Simulation summary

We ran r²SCAN on Ba2Zn3AlGe4 (space group P-4m2) and found that its mean interband ε2 from 800 to 2500 nm is 15.

When Y6Zn5Ge (space group Cmmm) is calculated with r²SCAN, the mean interband ε2 from 800 to 2500 nm is 19.

When Ti$_{2}$MnSi$_{2}$ (space group Immm) is calculated with r²SCAN, the mean interband ε2 from 800 to 2500 nm is 42.

We ran r²SCAN on TaPt$_{6}$Cu$_{5}$ (space group Cmmm) and found that its mean interband ε2 from 800 to 2500 nm is 42.

We ran r²SCAN on Mg$_{2}$RhIrSn$_{4}$ (space group Amm2) and found that its mean interband ε2 from 800 to 2500 nm is 21.

We ran r²SCAN on YTiP (space group P4/nmm) and found that its mean interband ε2 from 800 to 2500 nm is 23.

When MoIrPt (space group Imm2) is calculated with r²SCAN, the mean interband ε2 from 800 to 2500 nm is 43.

We ran r²SCAN on Sr$_{2}$Cu$_{4}$SnAs$_{3}$ (space group P-4m2) and found that its mean interband ε2 from 800 to 2500 nm is 26.

We ran r²SCAN on W4BeB3 (space group Pmm2) and found that its mean interband ε2 from 800 to 2500 nm is 36.

We ran r²SCAN on CoPtSn$_{4}$ (space group R-3m) and found that its mean interband ε2 from 800 to 2500 nm is 24.

When La$_{2}$Ru (space group C2/m) is calculated with r2SCAN+rVV10, the mean interband ε2 from 800 to 2500 nm is 40.

We ran r²SCAN on Ba$_{2}$Pd$_{6}$InBi (space group C2/m) and found that its mean interband ε2 from 800 to 2500 nm is 26.

We ran r²SCAN on La5Ru2Ge (space group I4/mcm) and found that its mean interband ε2 from 800 to 2500 nm is 39.